First-principles data

| formula | symmetry | case | theory | surface energy [J m⁻²] |
|---|---|---|---|---|
| TaMn3 intermetallic | Fm-3m | (110) facet | r2SCAN meta-GGA | 1.89 |